| Formula | Space group | Case | Functional | Remark | p-projected spin magnetization within the atom's PAW sphere [electrons] |
|---|---|---|---|---|---|
| ferroelectric orthorhombic HfO₂ | - | Zr–Sc complex (Zr_Hf–Sc_Hf), charge 0, spin 1/2, about C1 symmetry, nucleus: O with 3 Hf at 2.04 to 2.16 Å, 2.74 Å from the atom with the most spin | HSE06 | the electron may be partly the host's own | 0.024 |
| alpha-Al₂O₃ | No. 167 | O–Hf complex (Oᵢ–Hf_Al), charge 0, spin 1/2, about C1 symmetry, nucleus: O with 4 Al at 1.86 to 1.98 Å, 2.27 Å from the atom with the most spin | HSE06 | this charge is never the stable one | 0.030 |